Simulation summary

At the PBEsol+D3(BJ) level, α-sodium hydroxide [#63] (+1.5% biaxial strain parallel to (001)) shows an electron effective mass of 0.48 m_0.

According to GGA-PBEsol, ScInGa2O6 [#146] has an electron effective mass of 0.30 m_0.